Relaxed structures from a DFT study of interstitial H in amorphous Sn-Zn oxide (Sn:Zn = 2:1)

They can include metastable forms and reference structures, such as a clean host or a free molecule. Learned potentials proposed many of the starting structures, and made any amorphous part.

A periodic cell (HO95Sn38Zn19, charge +1), relaxed in r2SCAN:
153
Lattice="12.3994 0 0 0 12.3994 0 0 0 12.3994" pbc="T T T"
O 1.098 8.971 0.039
O 1.601 5.772 0.085
O 7.668 8.363 0.176
O 10.957 11.188 0.234
Sn 5.076 12.255 0.154
Zn 9.578 7.622 0.291
O 8.557 5.914 0.518
O 3.6 10.757 0.581
Zn 0.471 7.173 0.68
O 3.369 1.052 0.825
O 10.297 3.819 0.791
O 3.477 3.739 1.084
O 11.167 8.042 1.16
O 8.38 10.777 1.242
O 0.67 3.395 1.275
Sn 12.009 9.841 1.339
O 8.723 1.334 1.424
H 10.725 4.466 1.377
O 1.161 11.268 1.453
O 11.46 1.293 1.636
O 6.031 6.463 1.617
O 3.317 8.228 1.614
O 7.336 3.761 1.741
Sn 9.936 12.131 1.764
Zn 6.764 1.56 1.946
Sn 5.366 4.386 1.945
Sn 2.042 4.981 1.904
O 5.799 12.165 2.022
Zn 7.509 9.166 2.073
Sn 2.566 9.989 2.262
Zn 9.141 2.995 2.361
Sn 8.002 5.641 2.481
O 5.518 9.309 2.493
O 0.757 6.325 2.635
Zn 3.38 1.84 2.784
O 3.852 5.576 2.785
O 10.758 10.586 2.829
Sn 0.377 2.237 2.93
O 5.214 2.542 2.942
O 8.295 7.56 2.928
O 0.838 9.15 2.924
Sn 4.628 7.484 3.028
O 9.597 4.683 3.225
O 1.669 0.8 3.318
O 2.003 3.54 3.45
O 9.393 0.176 3.684
O 6.458 5.178 3.741
Sn 5.617 10.929 3.678
O 3.425 11.098 3.696
O 7.619 10.025 3.96
Sn 0.915 7.549 4.228
O 11.477 2.647 4.275
O 3.014 7.898 4.316
Sn 9.495 10.774 4.515
O 6.378 0.115 4.605
O 7.625 2.707 4.56
O 5.757 7.638 4.714
O 3.736 1.45 4.909
Zn 10.299 5.427 4.856
Sn 7.801 8.004 4.85
Sn 2.353 0.041 5.048
Sn 5.699 1.952 4.979
Zn 8.894 1.417 5.087
O 9.652 8.85 5.095
Zn 2.472 4.155 5.229
O 11.486 6.969 5.278
O 8.506 6.171 5.377
Sn 7.206 4.63 5.528
O 1.437 6.037 5.542
O 5.229 10.472 5.68
O 0.708 8.895 5.783
O 5.558 3.618 6.035
Zn 3.261 6.864 5.966
O 11.021 10.897 5.966
O 8.457 11.774 6.141
O 0.678 0.634 6.208
Sn 11.912 2.452 6.225
O 11.171 4.418 6.336
O 10.286 1.323 6.396
O 3.607 5.118 6.395
Zn 5.255 8.648 6.409
Sn 11.173 8.827 6.423
O 1.362 3.212 6.5
O 7.199 8.835 6.571
O 2.505 11.297 6.626
Sn 6.377 11.697 6.749
O 6.293 1.269 6.877
Zn 2.205 9.391 6.924
Sn 0.031 5.816 6.965
O 8.278 3.89 7.07
O 6.4 5.85 7.23
O 3.636 8.174 7.388
Sn 10.016 11.973 7.429
Sn 4.848 4.572 7.811
O 11.628 7.437 7.935
Zn 7.426 2.357 7.977
O 9.898 9.543 7.958
Sn 1.045 11.989 7.991
O 3.736 2.883 8.173
O 12.059 2.434 8.341
O 4.813 11.837 8.275
O 8.801 7.185 8.41
Sn 7.753 8.988 8.439
O 1.152 10.024 8.44
O 7.409 11.01 8.386
Sn 1.67 3.138 8.519
O 1.002 5.084 8.526
Sn 7.924 5.34 8.507
O 9.044 1.213 8.685
O 11.516 12.046 8.744
O 2.12 1.059 8.858
O 5.78 8.798 8.982
O 6.425 3.91 9.081
Sn 4.249 1.138 9.189
O 9.587 4.41 9.261
O 4.112 5.727 9.264
Sn 4.039 7.677 9.448
Sn 10.424 2.537 9.466
Sn 10.383 8.031 9.514
Zn 7.594 0.051 9.636
O 6.293 1.417 9.635
Zn 4.948 10.542 9.722
O 1.958 7.445 9.886
O 8.674 9.131 10.25
Sn 1.226 9.28 10.377
O 11.582 9.311 10.402
O 3.411 9.46 10.375
O 1.837 3.678 10.496
Zn 1.694 5.631 10.455
O 7.704 5.837 10.51
O 4.315 2.566 10.749
Zn 11.305 11.537 10.724
O 0.979 11.299 10.764
O 11.32 3.783 10.895
O 3.805 12.341 10.887
Sn 6.285 3.059 10.995
O 8.739 11.922 11.045
O 10.704 1.263 11.101
O 10.406 6.692 11.051
O 8.347 3.078 11.194
Sn 9.49 4.865 11.314
O 4.976 7.503 11.359
O 6.067 10.844 11.422
Sn 7.956 10.243 11.773
Zn 8.68 1.285 11.881
O 1.161 1.462 11.872
Sn 2.782 2.699 11.958
Sn 6.578 6.543 12.021
O 5.75 4.614 12.192
Sn 2.075 12.049 12.206
Sn 11.8 2.455 12.347
Zn 3.96 8.87 12.265
O 6.327 1.474 12.377

A periodic cell (HO95Sn38Zn19, charge +1), relaxed in HSE06:
153
Lattice="12.3994 0 0 0 12.3994 0 0 0 12.3994" pbc="T T T"
O 1.099 8.983 0.042
O 1.598 5.772 0.099
O 7.666 8.361 0.162
O 10.97 11.194 0.249
Sn 5.065 12.253 0.15
Zn 9.585 7.61 0.283
O 8.552 5.91 0.527
O 3.59 10.767 0.584
Zn 0.494 7.192 0.71
O 3.367 1.051 0.821
O 10.296 3.822 0.779
O 3.465 3.729 1.081
O 11.173 8.062 1.149
O 8.396 10.761 1.224
O 0.649 3.402 1.28
Sn 12.015 9.847 1.349
O 8.721 1.314 1.426
H 10.71 4.465 1.372
O 1.167 11.264 1.463
O 11.453 1.303 1.634
O 6.037 6.46 1.623
O 3.336 8.254 1.629
O 7.326 3.774 1.75
Sn 9.934 12.118 1.765
Zn 6.749 1.547 1.938
Sn 5.367 4.391 1.946
Sn 2.042 4.977 1.898
O 5.789 12.151 2.011
Zn 7.508 9.165 2.069
Zn 9.129 3.013 2.311
Sn 2.567 9.997 2.263
Sn 7.991 5.644 2.491
O 5.524 9.308 2.523
O 3.858 5.586 2.747
O 0.789 6.328 2.655
Zn 3.382 1.862 2.779
O 10.759 10.587 2.83
Sn 0.38 2.24 2.915
O 5.217 2.556 2.943
O 8.278 7.557 2.934
O 0.852 9.144 2.925
Sn 4.622 7.486 3.039
O 9.59 4.693 3.206
O 1.67 0.816 3.319
O 2.002 3.547 3.438
O 9.394 0.154 3.681
O 6.455 5.171 3.746
Sn 5.623 10.935 3.679
O 3.427 11.094 3.696
O 7.625 10.029 3.967
Sn 0.922 7.552 4.242
O 11.523 2.666 4.276
O 3.011 7.877 4.324
Sn 9.494 10.764 4.518
O 6.375 0.124 4.589
O 7.61 2.717 4.578
O 5.756 7.638 4.71
Zn 10.296 5.437 4.844
Sn 7.794 8.002 4.846
O 3.748 1.443 4.899
Sn 2.358 0.055 5.032
Sn 5.703 1.955 4.978
Zn 8.877 1.409 5.059
O 9.644 8.845 5.088
Zn 2.454 4.162 5.229
O 11.492 6.973 5.262
O 8.488 6.167 5.358
Sn 7.192 4.635 5.54
O 1.431 6.052 5.574
O 5.261 10.485 5.68
O 0.686 8.888 5.798
Zn 3.256 6.861 5.995
O 10.995 10.881 5.975
O 5.569 3.598 6.059
O 0.684 0.645 6.199
Sn 11.93 2.471 6.217
O 8.471 11.784 6.154
O 11.188 4.424 6.328
O 10.298 1.36 6.356
O 3.636 5.108 6.363
Zn 5.263 8.658 6.411
Sn 11.152 8.8 6.417
O 1.371 3.208 6.515
O 7.209 8.806 6.575
O 2.489 11.305 6.592
Sn 6.388 11.703 6.751
O 6.314 1.258 6.861
Zn 2.194 9.398 6.927
Sn 0.03 5.81 6.975
O 8.263 3.907 7.082
O 6.393 5.83 7.238
O 3.639 8.186 7.391
Sn 10.053 12.049 7.386
Sn 4.837 4.571 7.808
O 11.611 7.405 7.923
Zn 7.409 2.371 7.979
O 9.9 9.459 7.955
Sn 1.062 12.002 7.966
O 3.732 2.888 8.197
O 12.054 2.441 8.335
O 4.814 11.862 8.28
Sn 7.76 8.977 8.436
O 7.384 10.99 8.375
Sn 1.67 3.133 8.527
O 1.001 5.069 8.525
Sn 7.901 5.328 8.526
O 8.768 7.16 8.452
O 1.212 10.068 8.47
O 9.077 1.214 8.665
O 11.532 12.031 8.707
O 2.121 1.06 8.846
O 5.785 8.788 8.979
O 6.403 3.914 9.095
Sn 4.252 1.144 9.204
O 4.103 5.747 9.232
O 9.553 4.375 9.281
Sn 4.046 7.685 9.45
Sn 10.436 2.54 9.471
Sn 10.378 8.022 9.501
Zn 7.612 0.05 9.602
O 6.299 1.425 9.634
Zn 4.957 10.54 9.71
O 1.972 7.458 9.899
O 8.676 9.152 10.242
Sn 1.238 9.286 10.385
O 11.603 9.287 10.368
O 3.425 9.454 10.38
O 1.848 3.666 10.495
Zn 1.699 5.632 10.461
O 7.685 5.806 10.531
Zn 11.325 11.525 10.724
O 4.319 2.56 10.756
O 0.979 11.291 10.802
O 11.305 3.775 10.903
O 3.796 12.356 10.896
Sn 6.28 3.059 11.003
O 10.376 6.681 11.03
O 8.71 11.924 11.048
O 10.711 1.268 11.093
O 8.326 3.079 11.222
Sn 9.469 4.858 11.316
O 4.99 7.492 11.356
O 6.057 10.842 11.434
Sn 7.941 10.241 11.764
Zn 8.673 1.28 11.882
O 1.165 1.469 11.897
Sn 2.788 2.69 11.957
Sn 6.579 6.536 12.034
O 5.746 4.606 12.207
Sn 2.075 12.053 12.224
Sn 11.798 2.454 12.348
Zn 3.97 8.867 12.266
O 6.303 1.471 12.376

A periodic cell (HO95Sn38Zn19, charge -1), relaxed in r2SCAN:
153
Lattice="12.3994 0 0 0 12.3994 0 0 0 12.3994" pbc="T T T"
O 6.29 1.502 0.025
O 1.653 5.854 0.072
O 1.096 9 0.063
O 7.68 8.375 0.203
O 10.977 11.231 0.243
Sn 5.055 12.296 0.199
Zn 9.596 7.595 0.306
O 8.553 5.918 0.541
O 10.383 3.824 0.555
O 3.599 10.772 0.595
Zn 0.47 7.2 0.705
O 3.318 1.069 0.856
O 1.067 3.283 0.971
O 3.598 3.8 1.076
O 11.164 8.083 1.184
O 8.422 10.782 1.263
O 8.743 1.362 1.379
Sn 12.006 9.882 1.36
O 1.161 11.306 1.467
O 11.475 1.393 1.59
O 6.043 6.475 1.631
O 3.322 8.254 1.629
O 7.347 3.752 1.75
Sn 9.966 12.194 1.777
Sn 2.105 5.017 1.865
Zn 6.816 1.611 1.97
Zn 9.331 3.144 2.005
Sn 5.386 4.392 1.964
Zn 7.527 9.185 2.094
O 5.821 12.181 2.053
Sn 2.563 10.02 2.257
Sn 8.006 5.638 2.496
O 5.516 9.33 2.504
O 0.839 6.391 2.607
Zn 3.311 1.949 2.823
H 11.923 4.081 2.759
O 3.878 5.62 2.813
Sn 0.224 2.508 2.941
O 8.302 7.562 2.947
O 0.84 9.193 2.946
O 10.779 10.657 2.861
O 5.224 2.546 2.98
Sn 4.639 7.506 3.038
O 9.534 4.627 3.271
O 1.539 1.012 3.376
O 2.079 3.62 3.423
O 9.265 0.182 3.664
Sn 5.593 10.947 3.699
O 3.394 11.166 3.678
O 6.466 5.184 3.758
O 7.599 10.02 3.976
Sn 0.937 7.576 4.223
O 3.03 7.943 4.345
O 11.288 2.194 4.389
Sn 9.447 10.816 4.543
O 7.644 2.712 4.644
O 6.348 0.094 4.67
O 5.766 7.64 4.725
Zn 9.279 1.735 4.829
Zn 10.317 5.455 4.797
O 3.729 1.476 4.929
Sn 7.809 8.004 4.867
Sn 2.283 0.122 5.015
Sn 5.722 1.951 5.002
O 9.655 8.87 5.084
Zn 2.5 4.158 5.225
O 11.494 6.981 5.245
O 8.527 6.176 5.392
Sn 7.242 4.612 5.534
O 1.448 6.052 5.522
O 5.215 10.448 5.7
O 0.702 8.901 5.795
O 5.559 3.638 6.037
Zn 3.266 6.867 5.975
O 11.002 10.922 5.972
O 11.225 4.389 6.225
O 8.42 11.621 6.22
O 0.633 0.602 6.25
Sn 11.915 2.386 6.262
O 3.589 5.124 6.433
Zn 5.265 8.631 6.428
Sn 11.162 8.849 6.421
O 10.193 1.371 6.526
O 1.379 3.173 6.469
O 7.202 8.803 6.598
O 2.48 11.32 6.564
Sn 6.349 11.7 6.773
O 6.255 1.273 6.924
Sn 0.024 5.815 6.921
Zn 2.237 9.42 6.89
O 8.294 3.902 7.105
O 6.411 5.853 7.245
O 3.637 8.178 7.399
Sn 9.978 11.985 7.444
Sn 4.864 4.57 7.818
O 11.606 7.422 7.905
Zn 7.449 2.344 7.967
O 9.894 9.535 7.974
Sn 1.051 11.971 7.999
O 3.742 2.891 8.19
O 12.084 2.416 8.326
O 4.763 11.836 8.294
O 8.798 7.185 8.42
O 1.194 10.013 8.437
Sn 1.679 3.151 8.509
O 1.002 5.094 8.475
Sn 7.917 5.336 8.548
Sn 7.757 8.996 8.461
O 7.331 11 8.452
O 9.002 1.201 8.747
O 11.509 12.025 8.741
O 2.123 1.056 8.833
O 5.78 8.794 9.004
O 6.415 3.898 9.09
Sn 4.221 1.145 9.232
O 9.596 4.418 9.274
O 4.137 5.738 9.271
Sn 10.432 2.536 9.432
Sn 4.052 7.682 9.468
Sn 10.381 8.007 9.519
Zn 7.551 0.053 9.685
O 6.246 1.408 9.673
Zn 4.956 10.56 9.755
O 1.963 7.445 9.878
O 8.678 9.127 10.273
Zn 1.694 5.636 10.447
Sn 1.228 9.27 10.387
O 11.597 9.269 10.393
O 3.418 9.452 10.399
O 1.885 3.716 10.458
O 7.743 5.852 10.528
O 11.466 3.766 10.715
Zn 11.327 11.629 10.741
O 4.263 2.548 10.816
O 0.978 11.271 10.758
O 3.805 12.312 10.908
Sn 6.248 3.051 11.016
O 10.715 1.271 11.068
O 8.305 3.064 11.146
O 10.427 6.678 11.063
O 8.744 11.917 11.052
Sn 9.564 4.817 11.351
O 5.002 7.513 11.382
O 6.067 10.861 11.471
O 1.142 1.399 11.674
Zn 8.757 1.313 11.838
Sn 7.964 10.252 11.801
Sn 2.686 2.734 12.03
Sn 6.612 6.541 12.034
O 5.791 4.638 12.186
Sn 2.061 12.073 12.197
Sn 11.849 2.527 12.271
Zn 3.996 8.889 12.286

A periodic cell (HO95Sn38Zn19, charge -1), relaxed in HSE06:
153
Lattice="12.3994 0 0 0 12.3994 0 0 0 12.3994" pbc="T T T"
O 6.261 1.498 0.024
O 1.659 5.853 0.091
O 1.098 9.007 0.067
O 7.68 8.375 0.187
Sn 5.043 12.292 0.196
Zn 9.602 7.58 0.297
O 10.98 11.232 0.254
O 10.372 3.814 0.524
O 8.541 5.914 0.552
O 3.587 10.782 0.599
Zn 0.493 7.214 0.737
O 3.31 1.066 0.848
O 1.068 3.283 0.954
O 3.592 3.782 1.089
O 11.169 8.098 1.169
O 8.429 10.772 1.246
O 8.746 1.349 1.388
Sn 12.008 9.884 1.363
O 1.163 11.298 1.472
O 11.475 1.395 1.578
O 6.045 6.472 1.638
O 3.341 8.279 1.644
O 7.332 3.764 1.76
Sn 9.96 12.18 1.776
Sn 2.107 5.011 1.866
Zn 6.802 1.605 1.956
Zn 9.313 3.165 1.977
Sn 5.383 4.396 1.965
O 5.805 12.172 2.044
Zn 7.527 9.184 2.091
Sn 2.56 10.025 2.256
Sn 7.99 5.643 2.508
O 5.523 9.327 2.536
O 0.862 6.387 2.629
H 11.919 4.064 2.709
Zn 3.317 1.967 2.817
O 3.883 5.629 2.784
Sn 0.222 2.501 2.922
O 0.85 9.184 2.943
O 10.773 10.651 2.854
O 5.23 2.559 2.988
O 8.282 7.56 2.955
Sn 4.633 7.508 3.051
O 9.53 4.646 3.251
O 1.546 1.026 3.377
O 2.062 3.631 3.417
O 9.297 0.17 3.67
Sn 5.597 10.953 3.698
O 3.394 11.155 3.679
O 6.463 5.178 3.767
O 7.608 10.027 3.981
Sn 0.942 7.577 4.235
O 11.317 2.218 4.388
O 3.026 7.923 4.351
Sn 9.449 10.808 4.545
O 6.35 0.101 4.654
O 7.648 2.724 4.661
O 5.765 7.644 4.723
Zn 9.289 1.742 4.811
Zn 10.312 5.466 4.788
O 3.748 1.464 4.919
Sn 7.801 8.007 4.864
Sn 2.294 0.133 5
Sn 5.737 1.952 4.999
O 9.648 8.867 5.08
Zn 2.48 4.168 5.228
O 11.501 6.985 5.227
O 8.509 6.175 5.376
Sn 7.231 4.618 5.547
O 1.444 6.068 5.554
O 5.246 10.464 5.699
O 0.684 8.891 5.81
Zn 3.259 6.868 6.006
O 10.986 10.905 5.979
O 5.579 3.612 6.063
O 0.644 0.618 6.237
O 11.241 4.395 6.219
O 8.44 11.625 6.233
Sn 11.932 2.403 6.254
O 3.628 5.116 6.394
Zn 5.273 8.646 6.43
Sn 11.145 8.823 6.413
O 10.215 1.396 6.504
O 1.385 3.174 6.484
O 2.462 11.328 6.534
O 7.213 8.785 6.602
Sn 6.366 11.706 6.77
O 6.285 1.262 6.908
Sn 0.022 5.809 6.929
Zn 2.224 9.428 6.896
O 8.283 3.922 7.119
O 6.407 5.832 7.254
O 3.64 8.193 7.401
Sn 10.008 12.034 7.41
Sn 4.855 4.567 7.815
O 11.579 7.387 7.887
Zn 7.439 2.358 7.972
O 9.899 9.466 7.968
Sn 1.063 11.987 7.971
O 3.735 2.897 8.213
O 12.08 2.421 8.316
O 4.77 11.864 8.299
O 7.312 10.987 8.44
Sn 1.676 3.148 8.519
O 1.004 5.082 8.469
O 8.764 7.167 8.462
Sn 7.762 8.992 8.46
O 1.246 10.061 8.467
Sn 7.896 5.326 8.567
O 9.031 1.204 8.73
O 11.522 12.016 8.71
O 2.121 1.057 8.824
O 5.784 8.789 8.998
O 6.393 3.904 9.103
Sn 4.218 1.15 9.247
O 4.13 5.76 9.236
O 9.56 4.379 9.298
Sn 10.446 2.534 9.433
Sn 4.061 7.691 9.469
Sn 10.374 7.992 9.506
Zn 7.559 0.058 9.654
O 6.243 1.417 9.673
Zn 4.958 10.563 9.745
O 1.981 7.455 9.891
O 8.68 9.152 10.263
O 11.625 9.215 10.364
Sn 1.238 9.272 10.395
O 3.431 9.447 10.405
O 1.894 3.709 10.459
Zn 1.707 5.638 10.458
O 7.723 5.822 10.548
O 11.467 3.748 10.71
O 4.256 2.542 10.827
O 0.971 11.256 10.801
Zn 11.354 11.663 10.751
O 3.797 12.322 10.916
Sn 6.233 3.051 11.025
O 10.389 6.661 11.043
O 10.717 1.274 11.061
O 8.704 11.928 11.06
O 8.273 3.064 11.175
Sn 9.533 4.809 11.349
O 5.016 7.505 11.377
O 6.056 10.857 11.484
O 1.143 1.395 11.685
Zn 8.751 1.316 11.845
Sn 7.949 10.253 11.793
Sn 2.68 2.728 12.034
Sn 6.61 6.533 12.049
O 5.781 4.633 12.199
Sn 2.059 12.074 12.211
Sn 11.848 2.528 12.267
Zn 4.005 8.886 12.286

A periodic cell (HO95Sn38Zn19, charge +1), relaxed in r2SCAN:
153
Lattice="12.3994 0 0 0 12.3994 0 0 0 12.3994" pbc="T T T"
O 6.261 1.485 0.03
O 1.608 5.786 0.11
O 1.086 8.966 0.053
O 7.65 8.372 0.189
O 10.97 11.202 0.245
Sn 5.049 12.249 0.164
Zn 9.571 7.619 0.286
O 8.542 5.936 0.554
O 3.58 10.75 0.585
O 10.377 3.881 0.652
Zn 0.443 7.162 0.693
O 3.341 1.044 0.854
O 3.494 3.739 1.108
O 11.15 8.042 1.182
O 8.389 10.781 1.23
O 0.765 3.358 1.253
O 8.675 1.27 1.354
Sn 12 9.839 1.35
O 1.148 11.27 1.468
O 11.419 1.35 1.636
O 6.025 6.47 1.638
O 3.308 8.226 1.631
O 7.391 3.825 1.807
Sn 9.945 12.139 1.765
Zn 9.172 3.066 1.866
Sn 2.044 4.985 1.921
Zn 6.765 1.476 1.975
Sn 5.362 4.373 1.956
O 5.779 12.123 2.031
Zn 7.494 9.205 2.07
Sn 2.556 9.992 2.267
H 10.459 5.04 2.477
Sn 7.942 5.709 2.501
O 5.51 9.306 2.517
O 0.733 6.309 2.664
Zn 3.388 1.844 2.799
O 3.85 5.578 2.807
O 10.753 10.601 2.846
Sn 0.375 2.244 2.916
O 5.253 2.528 2.938
O 8.3 7.605 2.931
O 0.831 9.149 2.933
Sn 4.619 7.486 3.046
O 9.766 4.847 3.134
O 1.653 0.804 3.331
O 2.006 3.544 3.47
O 9.377 0.195 3.676
Sn 5.597 10.926 3.704
O 3.413 11.091 3.712
O 6.427 5.184 3.759
O 7.615 10.042 3.971
Sn 0.913 7.559 4.241
O 11.488 2.696 4.274
O 3.011 7.908 4.332
Sn 9.487 10.801 4.537
O 6.384 0.114 4.609
O 7.618 2.77 4.607
O 5.761 7.64 4.729
Sn 7.801 8.041 4.849
O 3.752 1.441 4.887
Zn 9.017 1.581 4.954
Sn 5.721 1.949 4.997
Zn 10.296 5.48 4.98
Sn 2.352 0.047 5.053
O 9.655 8.866 5.108
Zn 2.496 4.169 5.237
O 8.484 6.142 5.261
O 11.494 6.996 5.309
Sn 7.151 4.652 5.573
O 1.442 6.05 5.553
O 5.236 10.469 5.704
O 0.708 8.916 5.791
Zn 3.265 6.879 5.979
O 11.016 10.921 5.987
O 5.516 3.612 6.051
O 0.682 0.642 6.207
Sn 11.956 2.469 6.215
O 8.456 11.739 6.172
O 10.292 1.379 6.358
O 11.192 4.434 6.375
O 3.605 5.138 6.426
Zn 5.262 8.643 6.443
Sn 11.177 8.847 6.449
O 1.393 3.229 6.514
O 7.205 8.809 6.586
O 2.504 11.308 6.636
Sn 6.387 11.7 6.764
O 6.295 1.271 6.895
Zn 2.208 9.401 6.936
Sn 0.069 5.829 7
O 8.271 3.919 7.09
O 6.393 5.848 7.25
O 3.632 8.181 7.407
Sn 10.018 12.055 7.408
Sn 4.834 4.567 7.843
Zn 7.432 2.364 7.986
O 11.658 7.438 7.957
O 9.902 9.491 7.981
Sn 1.042 11.993 8
O 3.737 2.874 8.191
O 12.085 2.409 8.312
O 4.808 11.838 8.287
O 8.805 7.151 8.41
Sn 7.77 8.97 8.448
O 1.144 10.025 8.447
O 7.381 10.984 8.408
Sn 1.679 3.133 8.545
O 1.027 5.08 8.55
Sn 7.911 5.326 8.562
O 9.057 1.221 8.67
O 11.508 12.054 8.735
O 2.12 1.054 8.869
O 5.786 8.776 8.987
O 6.411 3.9 9.104
Sn 4.245 1.131 9.216
O 9.566 4.38 9.305
O 4.116 5.726 9.295
Sn 10.465 2.542 9.448
Sn 4.037 7.676 9.467
Sn 10.389 8.007 9.523
Zn 7.59 0.039 9.631
O 6.294 1.404 9.66
Zn 4.963 10.529 9.719
O 1.955 7.444 9.904
O 8.668 9.088 10.266
Sn 1.216 9.278 10.387
O 11.573 9.304 10.414
O 3.414 9.459 10.383
O 1.871 3.685 10.513
Zn 1.694 5.629 10.483
O 7.719 5.824 10.549
Zn 11.28 11.532 10.719
O 4.305 2.558 10.774
O 11.439 3.785 10.78
O 0.962 11.293 10.766
O 3.781 12.338 10.905
Sn 6.276 3.037 11.027
O 8.787 11.874 10.991
O 10.711 1.283 11.092
O 10.417 6.68 11.066
O 8.314 3.056 11.232
Sn 9.551 4.829 11.369
O 4.975 7.496 11.381
O 6.076 10.869 11.416
Zn 8.748 1.249 11.802
Sn 7.955 10.236 11.765
O 1.141 1.46 11.857
Sn 2.767 2.69 11.994
Sn 6.586 6.542 12.034
O 5.768 4.601 12.239
Sn 2.045 12.055 12.213
Sn 11.796 2.538 12.329
Zn 3.94 8.858 12.276

A periodic cell (HO95Sn38Zn19, charge +1), relaxed in HSE06:
153
Lattice="12.3994 0 0 0 12.3994 0 0 0 12.3994" pbc="T T T"
O 6.233 1.477 0.028
O 1.607 5.783 0.124
O 1.087 8.979 0.058
O 7.648 8.37 0.174
Sn 5.035 12.243 0.155
Zn 9.578 7.607 0.28
O 10.979 11.202 0.258
O 10.363 3.883 0.634
O 8.535 5.934 0.565
O 3.566 10.76 0.585
Zn 0.471 7.181 0.725
O 3.34 1.042 0.848
O 3.476 3.724 1.107
O 11.158 8.061 1.169
O 8.402 10.764 1.212
O 0.724 3.377 1.271
O 8.668 1.245 1.352
Sn 12.005 9.845 1.361
O 1.151 11.267 1.48
O 11.412 1.354 1.633
O 6.028 6.468 1.644
O 3.327 8.252 1.647
Zn 9.126 3.067 1.799
O 7.373 3.845 1.82
Sn 9.942 12.126 1.763
Sn 2.041 4.977 1.918
Zn 6.742 1.445 1.966
Sn 5.359 4.378 1.956
O 5.764 12.099 2.015
Zn 7.493 9.202 2.067
Sn 2.557 10 2.266
H 10.423 5.024 2.453
Sn 7.928 5.714 2.511
O 5.516 9.301 2.546
O 0.772 6.318 2.685
Zn 3.388 1.871 2.794
O 3.856 5.585 2.768
O 10.75 10.6 2.846
Sn 0.371 2.243 2.905
O 5.257 2.542 2.937
O 8.282 7.602 2.941
O 0.845 9.145 2.935
O 9.746 4.865 3.129
Sn 4.614 7.487 3.058
O 1.655 0.822 3.332
O 2.003 3.55 3.461
O 9.384 0.178 3.673
Sn 5.6 10.929 3.702
O 3.414 11.088 3.711
O 6.427 5.182 3.771
O 7.62 10.046 3.978
O 11.523 2.704 4.276
Sn 0.924 7.565 4.257
O 3.011 7.886 4.34
Sn 9.483 10.794 4.539
O 6.381 0.124 4.583
O 7.612 2.779 4.624
O 5.76 7.644 4.727
Sn 7.793 8.041 4.849
O 3.767 1.438 4.88
Zn 9.023 1.589 4.918
Sn 2.361 0.064 5.037
Sn 5.731 1.951 4.995
Zn 10.297 5.505 4.966
O 9.645 8.866 5.105
Zn 2.481 4.175 5.237
O 8.471 6.146 5.263
O 11.502 7.009 5.287
Sn 7.147 4.656 5.585
O 1.437 6.068 5.591
O 5.266 10.483 5.701
O 0.692 8.911 5.809
Zn 3.26 6.876 6.013
O 10.996 10.907 5.99
O 5.544 3.586 6.083
O 0.69 0.659 6.197
Sn 11.971 2.489 6.209
O 8.472 11.74 6.185
O 10.307 1.41 6.326
O 11.21 4.445 6.359
O 3.647 5.126 6.382
Zn 5.268 8.655 6.442
Sn 11.16 8.824 6.438
O 1.399 3.231 6.529
O 7.212 8.784 6.592
O 2.487 11.319 6.602
Sn 6.404 11.701 6.762
O 6.323 1.255 6.877
Zn 2.2 9.413 6.942
Sn 0.069 5.823 7.013
O 8.263 3.935 7.104
O 6.39 5.827 7.261
O 3.635 8.194 7.411
Sn 10.052 12.115 7.367
Sn 4.828 4.564 7.837
O 11.637 7.407 7.941
Zn 7.422 2.375 7.985
O 9.902 9.419 7.973
Sn 1.056 12.009 7.974
O 3.734 2.879 8.211
O 12.081 2.42 8.305
O 4.813 11.861 8.291
Sn 7.773 8.958 8.448
O 7.357 10.963 8.397
O 8.773 7.131 8.455
O 1.206 10.074 8.48
Sn 1.681 3.13 8.551
O 1.028 5.067 8.55
Sn 7.892 5.314 8.581
O 9.089 1.223 8.655
O 11.524 12.043 8.698
O 2.12 1.058 8.857
O 5.791 8.764 8.987
O 6.393 3.904 9.118
Sn 4.249 1.135 9.226
O 9.532 4.34 9.329
O 4.105 5.745 9.257
Sn 10.48 2.541 9.455
Sn 4.045 7.682 9.47
Sn 10.384 7.999 9.511
Zn 7.604 0.036 9.596
O 6.3 1.41 9.658
Zn 4.97 10.526 9.705
O 1.968 7.457 9.918
O 8.673 9.11 10.257
Sn 1.231 9.286 10.397
O 11.596 9.281 10.379
O 3.429 9.451 10.391
O 1.885 3.674 10.511
Zn 1.7 5.63 10.492
O 7.703 5.791 10.571
Zn 11.302 11.517 10.719
O 4.311 2.553 10.775
O 11.435 3.776 10.785
O 0.961 11.286 10.809
O 3.768 12.355 10.91
Sn 6.272 3.034 11.035
O 10.387 6.67 11.045
O 8.758 11.874 10.991
O 10.714 1.289 11.089
O 8.291 3.056 11.272
Sn 9.531 4.825 11.368
O 4.987 7.481 11.377
O 6.065 10.864 11.426
Zn 8.748 1.24 11.797
Sn 7.94 10.233 11.758
O 1.145 1.473 11.891
Sn 2.778 2.681 11.987
Sn 6.587 6.532 12.049
Sn 2.041 12.063 12.234
Sn 11.789 2.543 12.334
O 5.759 4.592 12.252
Zn 3.952 8.852 12.278
